Calculated properties

compound & space group & system & functional & result \\
\hline
orthorhombic Pb$_3$CdSeTe$_3$ & Pmmm & - & PBEsol & distance from Pb to its farthest first-shell neighbor 3.224 Å \\
Ba3Ti2PbO9 & Amm2 & at 8 GPa & PBE & distance from Pb to its farthest first-shell neighbor 2.154 Å; volumetric strain -5.586 % \\
orthorhombic PZT 50/50 & Amm2 & - & PBEsol & distance from Pb to its farthest first-shell neighbor 2.979 Å \\
orthorhombic Cs$_2$PbCdBr$_6$ & Pmm2 & uniaxial strain ε = +2.4% along [010] & LDA & distance from Pb to its farthest first-shell neighbor 2.983 Å; mean lateral strain ε$_{lat}$ -0.499 % \\
Pb2HfTiO6 & Pmm2 & - & PBEsol & distance from Pb to its farthest first-shell neighbor 2.892 Å \\
orthorhombic BaPbSn$_2$O$_6$ & Amm2 & - & r2SCAN & distance from Pb to its farthest first-shell neighbor 2.441 Å \\
monoclinic PbCdS$_2$ & Cm & under an applied pressure of 1.5 GPa & r²SCAN+rVV10 & distance from Pb to its farthest first-shell neighbor 2.892 Å; volumetric strain -3.261 % \\
monoclinic Na$_2$Au$_2$PbGe & Cm & biaxial ε$_∥$ = +4.5%, (001) plane & PBE & distance from Pb to its farthest first-shell neighbor 2.992 Å; out-of-plane strain normal to (001) -4.535 % \\